First-principles data

compound, symmetry, system, method, remark, result
corundum (Al2O3), -, "Zn_Al–Hf_Al, lowest-energy configuration for each charge state", DD-r2SCAN, its two charges lie on unlike sites or axes; not checked against measurements, (0/-) charge transition level above the VBM 8.44 eV; pressure coefficient of ε(0/-1) − E_V 12 meV/GPa; rate of change with pressure of E_C − E_T for the (0/-1) level 39 meV/GPa
"OH-terminated α-cristobalite SiO2(101), 4.9 single SiOH/nm²", -, "reaction O-H* + VCp2 → O-V(C5H5)* + CpH (first ligand exchange), A = 1.63 nm² per surface cell", RPBE//r2SCAN+rVV10, r2SCAN+rVV10 missed its lab check on barriers; a second program differs on some of this step's energies, "surface reaction barrier from the adsorbed reactant, E_act 1.21 eV; transition state energy with respect to the isolated reactants 1.51 eV; backward barrier from the adsorbed products 0.84 eV; effective energy barrier including the desorption step (largest climb from any state to any later state) 1.51 eV"
atomic I coadsorbed with 2.0 preadsorbed CH2CHCHCH2 per nm² on Ru(0001), -, in-plane cell area 1.02 nm², optB88-vdW//rev-vdW-DF2, the same calculation in rev-vdW-DF2 missed its lab check on clean surfaces, adsorption energy E_ads (negative = bound) -3.67 eV; adsorption energy difference from the bare surface (positive if weaker) -0.07 eV
β-Ga2O3, C2/m, "vanadium-on-gallium substitution, 4-fold O-coordinated Ga site, mean distance 1.84 Å, total magnetic moment 0 μB for q = +2 and 1 μB for q = +1, metastable configuration for q = +1", HISS + one-dimensional multiphonon theory with HSE06 coupling, "other routes probably dominate; such values missed their lab check badly, and real capture can be far faster", direct MPE electron capture cross section at room temperature (initial charge +2) 8.6e-20 cm²
cubic In2O3, -, "Zn_In–N_O, charge +4, C1 symmetry, local vibrational mode: the 3rd highest of 4 found about its light atoms", r²SCAN, "its lab check passed, but had no case like this; the defect has a further local mode, which wasn't calculated", harmonic vibrational frequency 803 cm-1; harmonic wavenumber after ¹⁴N → ¹⁵N isotopic substitution at the defect N atom 797 cm-1
4H-SiC, -, "Pd_Si, 4H polytype, charge +1, spin 1/2, on the hexagonal site of Si, about C3v symmetry, nucleus: C with 3 Si at 1.88 to 1.90 Å and 1 Pd at 2.02 Å, 3.38 Å from the atom with the most spin, mean of 3 alike", r2SCAN on HSE06 geometries, in a test radical the isotropic part was over 25% off the all-electron value, isotropic ¹³C hyperfine coupling constant 6.76 MHz; b(¹³C) (where A∥ = a + 2b) 5.63 MHz
ordered Hf0.5Zr0.5O2, Pc, "V_Zr–V_O, O site, CN = 1 Hf + 2 Zr, ⟨d⟩ = 2.11 Å, M = 1 μB (q = +1) and 0 μB (q = 0), metastable geometry for q = +1", r²SCAN, such energies were too low in their lab check, "photon energy of vertical emission on electron capture at charge +1, if radiative 3.00 eV"
HF-induced Si–Si bond breaking in the water-solvated silicon model cluster SiF3-SiF3, -, "3 additional explicit water molecules, 1 M etchant, associative mechanism", PBE0-D3(BJ)/SMD//B3LYP-D4, "this method missed its lab check; in ωB97M-V/SMD it lies below a neighboring minimum, so is no barrier from that side", "third transition-state free energy at 25 °C for silicon–oxygen bond formation with hydrogen transfer, referenced to infinitely separated reactants 22.4 kJ/mol"
wurtzite GaN, P63mc, "Ru_i, charge +1, spin 1/2, about Cs symmetry, nucleus: Ga with 4 N at 1.94 to 1.95 Å, 4.12 Å from the atom with the most spin, mean of 2 alike", HSE, this charge is never the stable one; the isotropic part lacks core polarization, gallium-69 hyperfine parameter along the principal axis of weakest coupling 26.9 MHz; ⁶⁹Ga A-tensor eigenvalue of intermediate magnitude 27.0 MHz; ⁶⁹Ga principal hyperfine coupling constant (largest in magnitude) 29.7 MHz
porous organosilicate glass (SiCOH) with two methyl groups to three Si (modelled as Si27C18O45H54), -, "one NO molecule, at one cell's bottleneck, centred 2.87 Å from the nearest atom of the undisturbed glass, closest contact O to H 2.82 Å", r2SCAN on r2SCAN+rVV10 geometries, "not checked against measurements; the glass is a bond-switching model; the search can miss sites where the gas takes an electron or reacts; a lower path may be missing; the top is approximate, as no saddle converged", "overall permeation barrier along the optimal minimum-energy path (MEP) through the glass, referenced to the isolated gas species -0.05 eV; activation energy for diffusion, from the most stable site to the top of the easiest path through the glass 0.03 eV"
Co1 O2 Pt1, R-3m, "delafossite structure, in shear on (0001) along [01-10], other stresses relaxed", r²SCAN, -, strain normal to the shear plane at 1.4% shear strain 0.0 %; strain normal to the shear plane at 3.5% shear strain 0.0 %; strain normal to the shear plane at 7% shear strain -0.2 %; strain normal to the shear plane at 10.5% shear strain -0.3 %; strain normal to the shear plane at 14% shear strain -0.6 %; strain normal to the shear plane at 17.5% shear strain -0.8 %
gaseous B(NMe2), -, name: (dimethylamido)boron, binary-encounter-Bethe (BEB) theory on G0W0 levels//ωB97X-D3(BJ), this method missed its lab check, maximum total electron-impact ionization cross section 10.1 Å²